With r2SCAN, we obtain for the (110) surface of GdV₂Al₂₀ (#227) (top layer half a plane of VAl, then 2 Al) a Gd magnetic moment (topmost sites, within atomic spheres) of 7.10 μB. Calculations on the (101) surface of TbCo₂B₂ (#139) (top layer B, then Co) with r2SCAN yield an E_vac − EF of 4.84 eV. Calculations on the (201) surface of Ni₃Te₂Se₄ (#12) (top layer half a plane of Se, then Te) with r2SCAN yield an E_vac − EF of 5.04 eV. With r2SCAN+rVV10, we obtain for CdSn2O2BrCl (Cm) a layer thickness between outermost atomic planes of 3.84 Å, an interlayer spacing in the crystal of 6.59 Å and a shortest interatomic distance between layers of 3.82 Å.